[r2SCAN+rVV10] C26H20N6O12 in P-1, #2: nearest neighbours (C–H) = 1.08 Å, nearest neighbours (H–N) = 1.08 Å, nearest neighbours (O–N) = 1.22 Å, nearest neighbours (C–O) = 1.24 Å, nearest neighbours (C–C) = 1.38 Å
[r2SCAN + SOC] C2H5N5 in P31: valence spin splitting = 1 meV, conduction spin splitting = 0.00 meV
[r2SCAN+rVV10 shifted to the HSE06 gap] NpZnCsSe3 in Cmcm, #63: refractive index at 589 nm (along a) = 2.84, refractive index at 589 nm (along b) = 2.31, refractive index at 589 nm (along c) = 2.57
[DFT (r2SCAN)] Ga2Ni5Mg in I4/mmm, #139: states at the Fermi level per eV per atom of its element (Ni 3d) = 0.62, states at the Fermi level per eV per atom of its element (Ga 4s) = 0.042, states at the Fermi level per eV per atom of its element (Ga 4p) = 0.25
[DFT (r2SCAN)] ZrCaP2 in R-3m, #166: mean Bader basin volume (Ca) = 13.2 Å³, mean Bader basin volume (Zr) = 13.6 Å³, mean Bader basin volume (P) = 29.2 Å³
[DFT (r2SCAN)] Zr6VIr5 in Cmmm: plasma frequency = 3.68 eV, rms Fermi velocity = 4.02 ×10⁵ m/s, resistivity times mean free path = 15.6 ×10⁻¹⁶ Ω m², lowest plasma frequency = 3.32 eV, highest plasma frequency = 4.18 eV, resistivity times mean free path along best axis = 12.5 ×10⁻¹⁶ Ω m²
[r2SCAN+U] Cs2CrN5O15 in P3221, #154: gap slope with pressure = -39.2 meV/GPa, theoretical gap slope with log volume = 0.45 eV, theoretical least direct gap slope with log volume = 0.85 eV, log moment slope with log volume = 0.03, hydrostatic bulk modulus = 11.5 GPa
[DFT (r2SCAN)] Fe3CoGa in Cm: elastic constant (C44) = 80.9 GPa, elastic constant (C55) = 62.9 GPa, elastic constant (C66) = 77.1 GPa, elastic constant (C15) = -20.8 GPa, elastic constant (C25) = 42.1 GPa, elastic constant (C35) = -19.6 GPa